Calculated properties

## wurtzite AlN (P63mc), Na on Al's site, charge -1, spin 1/2, about Cs symmetry, nucleus: Na with 4 N at 2.17 to 2.22 Å, part of the defect, 2.22 Å from the atom with the most spin
hybrid DFT (HSE06) results
remark: the isotropic part lacks core polarization
²³Na isotropic hyperfine coupling constant: -8.44 MHz
²³Na axial hyperfine parameter b (with A∥ = a + 2b): 12.5 MHz

## alpha-quartz SiO2, S_O-Na_i pair, charge 0, spin 1/2, about C1 symmetry, nucleus: Na with 5 O at 2.17 to 2.59 Å and 1 S at 2.69 Å, part of the defect, 2.85 Å from the atom with the most spin
hybrid DFT (HSE06) results
remark: the isotropic part lacks core polarization
²³Na isotropic hyperfine coupling constant: 4.31 MHz
²³Na axial hyperfine parameter b (with A∥ = a + 2b): 0.38 MHz